First-principles data

[HSE06] Li2TlCl3(010) in Immm, slab thickness = 12.8 Å: γ_surf = 0.1 J/m^2
[MACE-MPA-0 (machine-learned potential)] Sc5ZrIn4(110) in P4/mmm, slab thickness = 9.3 Å: γ_surf = 1.1 J/m^2
[PET-OMat-S (machine-learned potential)] MnIr2Ni6(010) in P-1, slab thickness = 8.5 Å (remark: not the ground state): γ_surf = 2.5 J/m^2
[SCAN] ordered Sn0.4Ge0.6Se0.4Te0.6(11-20) in R3m, slab thickness = 4.2 Å (remark: doubtful: it includes the strain energy of another functional's geometry): γ_surf = 0.2 J/m^2
[PBEsol] YCuP in I41md, (110) surface, 6.9 Å film: γ_surf = 1.5 J/m^2
[HSE06] Nb2Ni7 in C2/m, (001) surface, 11.7 Å film (remark: doubtful: it includes the strain energy of another functional's geometry): γ_surf = 2.4 J/m^2
[HSE06] AgAs2(001) in P21/c, slab thickness = 3.9 Å (remark: doubtful: it includes the strain energy of another functional's geometry): γ_surf = 0.6 J/m^2
[EAM (force field)] TiTaMo4 in Cmmm, (010) surface, 14.3 Å film: γ_surf = 2.5 J/m^2